## PdNi3GeSi3 [R3]
DFT-HSE06 results
near-Fermi-level density of states (DOS, window half-width ≈ 0.4 eV): 0.273 states/eV per atom